{"compound": "Sc2CoInC", "space_group": "P4/mmm", "method": "DFT (r2SCAN)", "color coordinate L*": 76, "a* value": -1, "CIE 1976 b* coordinate": 3, "metric chroma C*_ab": 4}
{"compound": "orthorhombic CrGa2SbO8", "space_group": "Cmmm, no. 65", "method": "r2SCAN+U", "conduction-band effective mass along b [m_0]": 2.2, "electron effective mass along a [m_0]": 3.3, "m_e*[001] [m_0]": 15}
{"compound": "rhombohedral La6CoIn2C (lanthanum cobalt indium carbide)", "space_group": "R-3, no. 148", "method": "DFT (r2SCAN)", "average partial charge on lanthanum by Bader partitioning [e]": 1.20, "average partial charge on cobalt by Bader partitioning [e]": -1.42, "average partial charge on indium by Bader partitioning [e]": -1.92, "average partial charge on carbon by Bader partitioning [e]": -1.93}
{"compound": "monoclinic bismuth metaphosphate (BiP3O9)", "space_group": "P21/c, no. 14", "method": "DFT (r2SCAN)", "m_e* [m_0]": 2.10}